At the rev-vdW-DF2 level, decomposition of adsorbed CH2C(C)C(CHC)CHCHCC to adsorbed CCHCCHCHCC and adsorbed CH2CC on the Ru(10-11) surface shows a C-C distance in the transition state (breaking bond) of 2.01 Å, a magnitude of the transition state's imaginary frequency (rigid slab) of 339 cm-1, a net Bader charge on the adsorbate in the transition state of -2.09 e and a zero-point correction to the forward barrier of -0.05 eV.